Calculated properties

When RbTl(SeO4)2 [R-3, no. 148] is calculated with r2SCAN, the distance to the next valence band is 0.00 eV.

When Cu2CdSnSe2S2 [Fmm2, no. 42] is calculated with r2SCAN, the electron effective mass is 0.09 m_e.